{"formula": "Sb3AsS6", "sg": "P21/m", "xc": "r2SCAN+rVV10", "linear pressure coefficient of E_g [meV/GPa]": 81.7, "computed hydrostatic deformation potential of the gap (dE_g/dlnV) [eV]": -1.87, "computed rate of change of the minimum vertical gap with the natural logarithm of volume [eV]": -1.34, "bulk modulus B [GPa]": 22.9}
{"formula": "rhombohedral silver gold fluoride (AgAuF6)", "sg": "R-3", "xc": "DFT (r2SCAN)", "linear pressure coefficient of E_g [meV/GPa]": 108, "computed hydrostatic deformation potential of the gap (dE_g/dlnV) [eV]": -0.68, "computed rate of change of the minimum vertical gap with the natural logarithm of volume [eV]": 0.85, "bulk modulus B [GPa]": 6.3}
{"formula": "C8H6CdClN3O3S", "sg": "P21", "xc": "r2SCAN+rVV10", "linear pressure coefficient of E_g [meV/GPa]": -48.3, "computed hydrostatic deformation potential of the gap (dE_g/dlnV) [eV]": 1.18, "computed rate of change of the minimum vertical gap with the natural logarithm of volume [eV]": 1.00, "bulk modulus B [GPa]": 24.4}
{"formula": "monoclinic strontium manganese oxide (SrMnO4)", "sg": "P21/c", "xc": "r2SCAN+U", "linear pressure coefficient of E_g [meV/GPa]": -5.4, "computed hydrostatic deformation potential of the gap (dE_g/dlnV) [eV]": 0.32, "computed rate of change of the minimum vertical gap with the natural logarithm of volume [eV]": 0.34, "relative change in magnetic moment per unit volumetric strain, (dM/M)/(dV/V)": 0.23, "bulk modulus B [GPa]": 59.4}
{"formula": "orthorhombic Sr4Sb2S", "sg": "Cmce", "xc": "r2SCAN+rVV10", "linear pressure coefficient of E_g [meV/GPa]": -33.3, "computed hydrostatic deformation potential of the gap (dE_g/dlnV) [eV]": 1.16, "bulk modulus B [GPa]": 34.9}
{"formula": "MgNb2O6", "sg": "P42/mnm", "xc": "DFT (r2SCAN)", "linear pressure coefficient of E_g [meV/GPa]": 16.4, "computed hydrostatic deformation potential of the gap (dE_g/dlnV) [eV]": -3.02, "computed rate of change of the minimum vertical gap with the natural logarithm of volume [eV]": -3.86, "bulk modulus B [GPa]": 184}
{"formula": "triclinic C7H7NO3", "sg": "P-1", "xc": "r2SCAN+rVV10", "linear pressure coefficient of E_g [meV/GPa]": -110, "computed hydrostatic deformation potential of the gap (dE_g/dlnV) [eV]": 1.29, "computed rate of change of the minimum vertical gap with the natural logarithm of volume [eV]": 0.78, "bulk modulus B [GPa]": 11.8}
{"formula": "tetragonal ordered Hg0.25Cd0.75Te", "sg": "I-42m", "xc": "r2SCAN+rVV10", "linear pressure coefficient of E_g [meV/GPa]": 68.7, "computed hydrostatic deformation potential of the gap (dE_g/dlnV) [eV]": -2.94, "computed rate of change of the minimum vertical gap with the natural logarithm of volume [eV]": -2.94, "bulk modulus B [GPa]": 42.9}
{"formula": "cubic ordered Cd0.25Zn0.75S", "sg": "P-43m", "xc": "DFT (r2SCAN)", "linear pressure coefficient of E_g [meV/GPa]": 52.5, "computed hydrostatic deformation potential of the gap (dE_g/dlnV) [eV]": -3.85, "computed rate of change of the minimum vertical gap with the natural logarithm of volume [eV]": -3.85, "bulk modulus B [GPa]": 73.3}
{"formula": "C15H24Cl2FeN24O8", "sg": "R3", "xc": "r2SCAN+rVV10", "linear pressure coefficient of E_g [meV/GPa]": -69.9, "computed hydrostatic deformation potential of the gap (dE_g/dlnV) [eV]": 1.06, "computed rate of change of the minimum vertical gap with the natural logarithm of volume [eV]": 1.09, "bulk modulus B [GPa]": 15.1}
{"formula": "C2H7AgN6O", "sg": "P21/c", "xc": "r2SCAN+rVV10", "linear pressure coefficient of E_g [meV/GPa]": -104, "computed hydrostatic deformation potential of the gap (dE_g/dlnV) [eV]": 2.23, "computed rate of change of the minimum vertical gap with the natural logarithm of volume [eV]": 2.23, "bulk modulus B [GPa]": 21.5}
{"formula": "Zn4FeSe5", "sg": "Cm", "xc": "DFT (r2SCAN)", "linear pressure coefficient of E_g [meV/GPa]": -11.2, "computed hydrostatic deformation potential of the gap (dE_g/dlnV) [eV]": 0.72, "computed rate of change of the minimum vertical gap with the natural logarithm of volume [eV]": 0.65, "relative change in magnetic moment per unit volumetric strain, (dM/M)/(dV/V)": 0.15, "bulk modulus B [GPa]": 64.1}
{"formula": "trigonal ScCrTeO6", "sg": "P-31c", "xc": "r2SCAN+U", "linear pressure coefficient of E_g [meV/GPa]": 10.8, "computed hydrostatic deformation potential of the gap (dE_g/dlnV) [eV]": -1.88, "computed rate of change of the minimum vertical gap with the natural logarithm of volume [eV]": -1.97, "relative change in magnetic moment per unit volumetric strain, (dM/M)/(dV/V)": 0.12, "bulk modulus B [GPa]": 174}
{"formula": "orthorhombic AlSbO3", "sg": "P212121", "xc": "r2SCAN+rVV10", "linear pressure coefficient of E_g [meV/GPa]": -19.3, "computed hydrostatic deformation potential of the gap (dE_g/dlnV) [eV]": 0.57, "computed rate of change of the minimum vertical gap with the natural logarithm of volume [eV]": 1.04, "bulk modulus B [GPa]": 29.7}
{"formula": "orthorhombic barium calcium sulfide (Ba2CaS3)", "sg": "Immm", "xc": "r2SCAN+rVV10", "linear pressure coefficient of E_g [meV/GPa]": -37.4, "computed hydrostatic deformation potential of the gap (dE_g/dlnV) [eV]": 1.86, "computed rate of change of the minimum vertical gap with the natural logarithm of volume [eV]": 2.86, "bulk modulus B [GPa]": 49.7}
{"formula": "C2H10F7N2Ta", "sg": "C2/c", "xc": "r2SCAN+rVV10", "linear pressure coefficient of E_g [meV/GPa]": 45.3, "computed hydrostatic deformation potential of the gap (dE_g/dlnV) [eV]": -1.01, "computed rate of change of the minimum vertical gap with the natural logarithm of volume [eV]": -0.55, "bulk modulus B [GPa]": 22.4}